We ran r²SCAN+rVV10 on NiAs-type NiTe (P63/mmc) (remark: with most of the surface rearranged) and found that its elongation of the Wulff polyhedron is 1.18, its equilibrium morphology flatness is 1, its percentage area of the main crystallographic form in the equilibrium habit is 99 %, its weighted surface energy γ̄ (Wulff shape) is 0.473 J/m², its formation energy of a 5 nm nanoparticle is -0.102 eV atom⁻¹ and its ECS sphericity is 0.89.
We ran r²SCAN on GaZr4N3 (P63/mmc) and found that its heat of formation is -1.61 eV atom⁻¹.